Computed values

Crystal, Space group, Case, Method, Result
n = 3 Ruddlesden–Popper Ti3Sr4O10, -, -, "a learned potential, harmonic, on a structure that the potential relaxed and DFT didn't", "wavenumber of the lowest-lying q = 0 optical phonon computed with an ML potential (negative for an unstable mode) -74 cm^-1; highest Γ-point phonon frequency without LO-TO splitting (machine-learning potential) 763 cm^-1; phonon ω_min over cell-doubling q (ML potential, < 0 if imaginary) -73 cm^-1; imaginary soft-mode frequency from an ML potential (most negative value, 0 if none) -74 cm^-1; maximum phonon frequency (machine-learning potential) 853 cm^-1"
Lu12Sb3PO28, C2/m, -, "a learned potential, harmonic, on a structure that the potential relaxed and DFT didn't", "wavenumber of the lowest-lying q = 0 optical phonon computed with an ML potential (negative for an unstable mode) -73 cm^-1; highest Γ-point phonon frequency without LO-TO splitting (machine-learning potential) 856 cm^-1; phonon ω_min over cell-doubling q (ML potential, < 0 if imaginary) -72 cm^-1; imaginary soft-mode frequency from an ML potential (most negative value, 0 if none) -73 cm^-1; maximum phonon frequency (machine-learning potential) 857 cm^-1"
Y7CdIn8Te16, R-3m, element: Cd, "a learned potential, harmonic, on a structure that the potential relaxed and DFT didn't", "wavenumber of the lowest-lying q = 0 optical phonon computed with an ML potential (negative for an unstable mode) 30 cm^-1; highest Γ-point phonon frequency without LO-TO splitting (machine-learning potential) 187 cm^-1; phonon ω_min over cell-doubling q (ML potential, < 0 if imaginary) 23 cm^-1; imaginary soft-mode frequency from an ML potential (most negative value, 0 if none) 0 cm^-1; maximum phonon frequency (machine-learning potential) 189 cm^-1; average phonon frequency from a machine-learning interatomic potential 91 cm^-1"
Zr4C3Bi, P63/mmc, -, "a learned potential, harmonic, on a structure that the potential relaxed and DFT didn't", "wavenumber of the lowest-lying q = 0 optical phonon computed with an ML potential (negative for an unstable mode) 47 cm^-1; highest Γ-point phonon frequency without LO-TO splitting (machine-learning potential) 603 cm^-1; phonon ω_min over cell-doubling q (ML potential, < 0 if imaginary) 25 cm^-1; imaginary soft-mode frequency from an ML potential (most negative value, 0 if none) 0 cm^-1; maximum phonon frequency (machine-learning potential) 617 cm^-1; average phonon frequency from a machine-learning interatomic potential 312 cm^-1"
La12Sb3PO28, C2/m, -, "a learned potential, harmonic, on a structure that the potential relaxed and DFT didn't", "wavenumber of the lowest-lying q = 0 optical phonon computed with an ML potential (negative for an unstable mode) -58 cm^-1; highest Γ-point phonon frequency without LO-TO splitting (machine-learning potential) 738 cm^-1; phonon ω_min over cell-doubling q (ML potential, < 0 if imaginary) -59 cm^-1; imaginary soft-mode frequency from an ML potential (most negative value, 0 if none) -59 cm^-1; maximum phonon frequency (machine-learning potential) 738 cm^-1"
SnBe8Cd7O16, I-4, -, "a learned potential, harmonic, on a structure that the potential relaxed and DFT didn't", "wavenumber of the lowest-lying q = 0 optical phonon computed with an ML potential (negative for an unstable mode) 42 cm^-1; highest Γ-point phonon frequency without LO-TO splitting (machine-learning potential) 787 cm^-1; phonon ω_min over cell-doubling q (ML potential, < 0 if imaginary) -26 cm^-1; imaginary soft-mode frequency from an ML potential (most negative value, 0 if none) -26 cm^-1; maximum phonon frequency (machine-learning potential) 842 cm^-1"
Al2Se2S, Cc, -, "a learned potential, harmonic, on a structure that the potential relaxed and DFT didn't", "wavenumber of the lowest-lying q = 0 optical phonon computed with an ML potential (negative for an unstable mode) 75 cm^-1; highest Γ-point phonon frequency without LO-TO splitting (machine-learning potential) 501 cm^-1; phonon ω_min over cell-doubling q (ML potential, < 0 if imaginary) 50 cm^-1; imaginary soft-mode frequency from an ML potential (most negative value, 0 if none) 0 cm^-1; maximum phonon frequency (machine-learning potential) 547 cm^-1; average phonon frequency from a machine-learning interatomic potential 239 cm^-1"
Zr3SiO8, I-42m, -, "a learned potential, harmonic, on a structure that the potential relaxed and DFT didn't", "wavenumber of the lowest-lying q = 0 optical phonon computed with an ML potential (negative for an unstable mode) 134 cm^-1; highest Γ-point phonon frequency without LO-TO splitting (machine-learning potential) 856 cm^-1; phonon ω_min over cell-doubling q (ML potential, < 0 if imaginary) 41 cm^-1; imaginary soft-mode frequency from an ML potential (most negative value, 0 if none) 0 cm^-1; maximum phonon frequency (machine-learning potential) 1000 cm^-1; average phonon frequency from a machine-learning interatomic potential 434 cm^-1"
Hf3GeO8, I-42m, -, "a learned potential, harmonic, on a structure that the potential relaxed and DFT didn't", "wavenumber of the lowest-lying q = 0 optical phonon computed with an ML potential (negative for an unstable mode) 96 cm^-1; highest Γ-point phonon frequency without LO-TO splitting (machine-learning potential) 788 cm^-1; phonon ω_min over cell-doubling q (ML potential, < 0 if imaginary) 40 cm^-1; imaginary soft-mode frequency from an ML potential (most negative value, 0 if none) 0 cm^-1; maximum phonon frequency (machine-learning potential) 860 cm^-1; average phonon frequency from a machine-learning interatomic potential 398 cm^-1"
Ba6Sc2Al4O15, Cc, -, "a learned potential, harmonic, on a structure that the potential relaxed and DFT didn't", "wavenumber of the lowest-lying q = 0 optical phonon computed with an ML potential (negative for an unstable mode) 46 cm^-1; highest Γ-point phonon frequency without LO-TO splitting (machine-learning potential) 832 cm^-1; phonon ω_min over cell-doubling q (ML potential, < 0 if imaginary) 39 cm^-1; imaginary soft-mode frequency from an ML potential (most negative value, 0 if none) 0 cm^-1; maximum phonon frequency (machine-learning potential) 857 cm^-1; average phonon frequency from a machine-learning interatomic potential 337 cm^-1"
Y7ZnIn8Te16, R-3m, element: Zn, "a learned potential, harmonic, on a structure that the potential relaxed and DFT didn't", "wavenumber of the lowest-lying q = 0 optical phonon computed with an ML potential (negative for an unstable mode) 11 cm^-1; highest Γ-point phonon frequency without LO-TO splitting (machine-learning potential) 189 cm^-1; phonon ω_min over cell-doubling q (ML potential, < 0 if imaginary) 17 cm^-1; imaginary soft-mode frequency from an ML potential (most negative value, 0 if none) 0 cm^-1; maximum phonon frequency (machine-learning potential) 191 cm^-1; average phonon frequency from a machine-learning interatomic potential 90 cm^-1"
SnGa2O4, Ama2, -, "a learned potential, harmonic, on a structure that the potential relaxed and DFT didn't", "wavenumber of the lowest-lying q = 0 optical phonon computed with an ML potential (negative for an unstable mode) 48 cm^-1; highest Γ-point phonon frequency without LO-TO splitting (machine-learning potential) 817 cm^-1; phonon ω_min over cell-doubling q (ML potential, < 0 if imaginary) 36 cm^-1; imaginary soft-mode frequency from an ML potential (most negative value, 0 if none) 0 cm^-1; maximum phonon frequency (machine-learning potential) 841 cm^-1; average phonon frequency from a machine-learning interatomic potential 352 cm^-1"
Ta16CdMg7O48, Fmmm, -, "a learned potential, harmonic, on a structure that the potential relaxed and DFT didn't", "wavenumber of the lowest-lying q = 0 optical phonon computed with an ML potential (negative for an unstable mode) -32 cm^-1; highest Γ-point phonon frequency without LO-TO splitting (machine-learning potential) 907 cm^-1; phonon ω_min over cell-doubling q (ML potential, < 0 if imaginary) -30 cm^-1; imaginary soft-mode frequency from an ML potential (most negative value, 0 if none) -32 cm^-1; maximum phonon frequency (machine-learning potential) 914 cm^-1"
Cu31Ba16TlO32, C2/m, element: Tl, "a learned potential, harmonic, on a structure that the potential relaxed and DFT didn't", "wavenumber of the lowest-lying q = 0 optical phonon computed with an ML potential (negative for an unstable mode) -56 cm^-1; highest Γ-point phonon frequency without LO-TO splitting (machine-learning potential) 650 cm^-1; imaginary soft-mode frequency from an ML potential (most negative value, 0 if none) -56 cm^-1; maximum phonon frequency (machine-learning potential) 663 cm^-1"
BiMoO4, Cmcm, -, "a learned potential, harmonic, on a structure that the potential relaxed and DFT didn't", "wavenumber of the lowest-lying q = 0 optical phonon computed with an ML potential (negative for an unstable mode) 48 cm^-1; highest Γ-point phonon frequency without LO-TO splitting (machine-learning potential) 739 cm^-1; phonon ω_min over cell-doubling q (ML potential, < 0 if imaginary) 34 cm^-1; imaginary soft-mode frequency from an ML potential (most negative value, 0 if none) 0 cm^-1; maximum phonon frequency (machine-learning potential) 819 cm^-1; average phonon frequency from a machine-learning interatomic potential 335 cm^-1"
MgSnO3, R3c, -, "a learned potential, harmonic, on a structure that the potential relaxed and DFT didn't", "wavenumber of the lowest-lying q = 0 optical phonon computed with an ML potential (negative for an unstable mode) 201 cm^-1; highest Γ-point phonon frequency without LO-TO splitting (machine-learning potential) 733 cm^-1; phonon ω_min over cell-doubling q (ML potential, < 0 if imaginary) 122 cm^-1; imaginary soft-mode frequency from an ML potential (most negative value, 0 if none) 0 cm^-1; maximum phonon frequency (machine-learning potential) 795 cm^-1; average phonon frequency from a machine-learning interatomic potential 398 cm^-1"